Within r²SCAN, HfWRe₂N₆ (hafnium tungsten rhenium nitride) (Cmcm, no. 63) is found to have a maximum directional lattice thermal conductivity at 300 K from the Boltzmann transport equation with r2SCAN of 45.86 W/m·K.
Within r²SCAN, NaCoGe₂O₆ (C2/m, no. 12) (temperature: 300) is found to have a maximum directional lattice thermal conductivity at 300 K from the Boltzmann transport equation with r2SCAN of 13.78 W/m·K, a κ_L (avg., isotopically pure, 300 K, r2SCAN-BTE) of 8.96 W/m·K, a fractional four-phonon contribution to the inverse lifetime of heat-carrying phonons at 300 K from Boltzmann transport theory at the r2SCAN level of 20.1 %, a phonon mean-free-path at a normalised accumulated thermal conductivity of 0.5 at 300 K (Peierls–Boltzmann equation, r²SCAN) of 13.0 nm, an aa component of the lattice thermal conductivity tensor at 300 K (BTE with r2SCAN force constants) of 13.78 W/m·K and a b-axis lattice thermal conductivity at 300 K from the Boltzmann transport equation with r2SCAN of 11.17 W/m·K.